Simulation summary

1. χ-WCo3: DFT (r2SCAN) lowest optical phonon at the zone centre (negative if imaginary) 98.31 cm⁻¹
2. B1 indium monoarsenide, ε_[110] = -1.5%, uniaxial: PET-MAD-S 1.6 (machine-learned potential) lowest optical phonon at the zone centre (negative if imaginary) 105.3 cm⁻¹
3. delafossite PdCoO2 (R-3m), strained +3.6% in shear between [11-20] and [0001]: hybrid DFT (HSE06) density of states within about 0.2 eV of the Fermi level 0.078 states/eV per atom
4. Al2Se5 (I4/m): DFT (r2SCAN) calculated band gap 1.91 eV
5. CuTlTe2 (I-42d): DFT (LDA) elastic constant C33 62.82 GPa, elastic constant C44 23.33 GPa, Poisson's ratio (Hill average) 0.346, longitudinal speed of sound in a polycrystal 3.161 km/s, transverse speed of sound in a polycrystal 1.532 km/s, elastic Debye temperature 164.3 K
6. Zr2PdIrCu2In2 (P-4m2): DFT (PBEsol) volume 16.7 Å³ per atom
7. CoNi2Ge3 (P4/mmm): DFT (PBEsol) (remark: without LO-TO splitting) highest zone-center phonon frequency 199 cm⁻¹
8. LuZnPO (R-3m), -2.4% uniaxial strain along [1-100], other dimensions held: DFT (PBEsol) energy relative to the unstrained cell 5.897 meV/atom, uniaxial stress, positive in tension -5.201 GPa